| Formula | Symmetry | Theory | Average volume of strontium atoms by Bader partitioning [Å^3] | Average volume of magnesium atoms by Bader partitioning [Å^3] | Average volume of neptunium atoms by Bader partitioning [Å^3] | Average volume of oxygen atoms by Bader partitioning [Å^3] |
|---|---|---|---|---|---|---|
| Sr2MgNpO6 | P21/c | r²SCAN+U | 16.4 | 4.7 | 13.5 | 14.2 |